Simulation summary

GeSc₂Te₄ (I-4m2)
functional: PBEsol
heat of formation: -0.81 eV atom⁻¹